Simulation summary

Crystal; System; Functional; Maximum local spin moment [Bohr magnetons]
NiBrI; two-dimensional (2D) nanosheet, constrained to the NiClI lattice; WC; 1.280